Simulation summary

[r2SCAN] Cu2CdSiSe4 (Pmn21): energy at which optical absorption first reaches 10 per micrometre = 2.413 eV, 589 nm reflectivity = 27.86 %, refractive index at 589 nm = 3.211, refractive index at 193 nm = 2.216, extinction coefficient κ (λ = 193 nm) = 1.825
[PBEsol] U₂Co₃Si (P6₃/mmc): N(E) within ~0.4 eV of E_F = 1.571 states/eV per atom, spin polarization ratio near the Fermi energy = 2.88 %, largest on-site spin moment = 0.103 μ_B
[LDA] SrO (P63/mmc), -2% biaxial strain in the (11-20) plane: calculated electronic band gap = 2.88 eV; vs measured: unstrained SrO (Fm-3m): band gap 5.8 eV
[r2SCAN] Co₇Pb (I4/mmm) (remark: doubtful): G_VRH = 70.07 GPa, VRH Young's modulus = 182.6 GPa, single-crystal elastic constant C11 = 212.8 GPa, single-crystal elastic constant C12 = 122.8 GPa, single-crystal elastic constant C13 = 130.7 GPa, single-crystal elastic constant C33 = 197.4 GPa
[HSE06] RaAgSH (P4/nmm): conduction-band effective mass = 0.26 m₀
[LDA] ZnHgSe2 (P21/m): lowest zone-centre optic mode frequency (negative when imaginary) = 23.99 cm-1
[HSE06+D3(BJ)] CAl4Br6O (R3m): formation enthalpy = -0.81 eV atom⁻¹
[r2SCAN] SrCrPO₂ (P4/mmm), at 4 GPa: N(E) within ~0.2 eV of E_F = 0.621 states/eV per atom
[r2SCAN] Ni₂Mo₃O₈ (P6₃mc), -2% biaxial strain in the (0001) plane (remark: doubtful: this method may have relaxed the cell to another structure than the given one): magnetic moment per atom = 0.31 μB/atom
[PET-OMat-S (machine-learned potential)] Mg₂Ni₃As (R3̄m): G_VRH = 59.62 GPa, VRH Young's modulus = 152.7 GPa, single-crystal elastic constant C11 = 193.7 GPa, single-crystal elastic constant C12 = 70.15 GPa, single-crystal elastic constant C13 = 71.36 GPa, single-crystal elastic constant C33 = 236.9 GPa
[PBEsol] Ti2CrIr2CuGa2 (P-4m2), +0.5% uniaxial strain along [100]: lattice constant c = 6.011 Å, crystal density = 11.18 g/cc, nearest-neighbor distance averaged over all atoms = 2.593 Å, shortest bond length from Cu to its first coordination sphere = 2.597 Å, distance from Cu to its farthest first-shell neighbor = 2.628 Å, mean lateral strain ε_lat = -0.162 %
[r2SCAN] ordered Ba₀.₅Sr₀.₅TiO₃ (P4/mmm), +0.8% biaxial strain in the (001) plane: lattice strain perpendicular to the (001) planes = -0.519 %